Simulation summary

When CGeOSr (space group P3m1) is calculated with LDA, the formation energy from the elements is -0.89 eV atom⁻¹.

We ran PBE on O2PbSeZr (space group P4/mmm) and found that its formation energy from the elements is -1.88 eV atom⁻¹.

When AsTa (space group I41md) is calculated with r²SCAN, the formation energy from the elements is -0.63 eV atom⁻¹.

When Gd2Pd7Si3 (space group P6/mmm) is calculated with PBE+U, the formation energy from the elements is -0.73 eV atom⁻¹.

We ran r²SCAN on BLiS2 (space group R3m) (remark: doubtful: it includes the strain energy of another functional's geometry) and found that its formation energy from the elements is -0.64 eV atom⁻¹.

When BiO6ScSn2 (space group Imm2) is calculated with SevenNet-0 (machine-learned potential), the formation energy from the elements is -1.62 eV atom⁻¹.

We ran PBEsol on HfO6Pb2Ru (space group Fm-3m) and found that its formation energy from the elements is -1.77 eV atom⁻¹.

We ran PBEsol on VTa2NbS8 (space group Pmmm) and found that its formation energy from the elements is -0.92 eV atom⁻¹.